Calculated properties

At the DD-PBE0 on HSE06 geometries level, the vacancy-S pair (VN–SN) in cubic BN (charge +1, spin 1/2, about Cs symmetry, nucleus: N with 4 B at 1.55 to 1.58 Å, 3.14 Å from the atom with the most spin, mean of 2 alike) (remark: a lower, rearranged state exists; the sign means little, as η is near 1) shows an e²Qq/h (¹⁴N) of 0.65 MHz. At the r2SCAN on HSE06 geometries level, Ir on the Ga site (IrGa) in wurtzite GaN (P6_3mc) (charge 0, spin 1, about Cs symmetry, nucleus: N with 3 Ga at 1.91 to 1.96 Å and 1 Ir at 2.04 Å, 2.04 Å from the atom with the most spin, mean of 2 alike) shows an e²Qq/h (¹⁴N) of 0.79 MHz and a Voronoi atomic spin population ρ of 0.153 electrons. At the r2SCAN on HSE06 geometries level, the C-B pair (CN–BAl) in wurtzite AlN (P6_3mc) (charge +2, spin 1/2, about Cs symmetry, nucleus: N with 1 C at 1.53 Å and 3 Al at 1.88 to 2.02 Å, 1.53 Å from the atom with the most spin) shows an e²Qq/h (¹⁴N) of 3.67 MHz and a Voronoi atomic spin population ρ of 0.074 electrons.